gas-phase ion-pair formation e⁻ + ZrCp(NH2)2 → ZrCp(NH2)⁺ + NH2⁻ + e⁻ | r2SCAN-D4//ωB97X-D3(BJ) (remark: not checked against measurements) | Eth (thermochemical, 0 K) 9.43 eV
rhodium arsenide Rh2As (Fm-3m, no. 225) | r²SCAN (remark: not checked against measurements) | spin-summed Fermi surface area 29.6 Å⁻² | average Fermi velocity 8.40 ×10⁵ m/s | Fermi-level DOS per atom 0.342 states/(eV atom)
low-density non-crystalline InGaZnO4 (mass density 5.24 g/cm³), metal with a share of the trapped electrons at an O vacancy holding one H (charge -1; with two electrons trapped on metals) | r2SCAN ΔSCF (remark: not checked against measurements; a learned potential made the glass; some sites may ionize in a larger cell; most sites are probably less stable than at charge +1) | dispersion (1 s.d.) of gallium 2p core-level shifts among the 7 such sites occupied by gallium 0.27 eV | dispersion (1 s.d.) of zinc 2p core-level shifts among the 8 such sites occupied by zinc 0.33 eV
hafnia (Pca21, no. 29), hafnium-site ruthenium | HSE06 | full width at half maximum of the emission band at 300 K for electron capture at charge 0 0.67 eV